DFT-HSE06 gives tetragonal Zn4H2SCl4 [I-4] a formation energy of -0.84 eV per atom.

r²SCAN+rVV10 gives rhombohedral AgBi4Te2 [R3m] a formation energy of -0.09 eV per atom.

DFT-HSE06 gives rhombohedral Cu3Au3Sn4Si6P12 [R3m] a formation energy of -0.17 eV per atom.

DFT-r2SCAN predicts that rhombohedral CsPbH3 [R3m] has a formation energy of -0.07 eV per atom.